Simulation summary

We ran PBEsol ΔSCF on r2SCAN+rVV10 geometries on a Hf atom (in Cl3Hf; bonded to 3 Cl, and to 3 O of the surface) of the adsorbed product of the step O-H* + HfCl4 → O-HfCl3* + HCl on hydroxyl-covered monoclinic HfO2(001) with a bridging OH density of 7.6 × 10¹⁴ cm⁻² (coverage 0.95 per nm²) (remark: its lab check passed, but had no case like this; the product may have lower forms; less sure for a transition metal in a compound) and found that its Hf 4f7/2 BE shift from the substrate signal is 0.50 eV.
When a Hf atom (in C4H9Cl2HfO; bonded to O and 2 Cl, and to 2 O of the surface) of the adsorbed product of the step O-HfCl3* + tBuOH → O-HfCl2(OtBu)* + HCl (earlier: HfCl4 binds at O-H and loses Cl as HCl) on α-cristobalite SiO2(101) slab with single (Q3) silanols at a coverage of 4.9 nm⁻² (coverage 0.61 per nm²) is calculated with HSE06 ΔSCF on r2SCAN+rVV10 geometries (remark: not checked against measurements; the product may have lower forms; less sure for a transition metal in a compound), the Hf 4f7/2 BE shift from Hf with 4 bonded Cl neighbors in HfCl4 vapor is -1.48 eV.